DFT results

According to PBEsol ΔSCF on r2SCAN+rVV10 geometries, a surface Hf atom (bonded to 6 O, and to Cl of the adsorbate; 1.6 Å below the adsorbate-free surface's top heavy atom; one of 2 alike) beside intact adsorbed NbCl5 on OH-terminated m-HfO₂(-111) (terminal OH: 2.3 nm⁻², bridging OH: 2.3 nm⁻²) (coverage 0.76 × 10¹⁴ cm⁻²) (remark: its lab check passed, but had no case like this; its calibration, in a metal, may not carry over; a bond of the surface opens; less sure for a transition metal in a compound) has a Hf 4f7/2 BE (vs. E_vac of the adsorbate-free surface, one-point calibration to experiment) of 21.13 eV.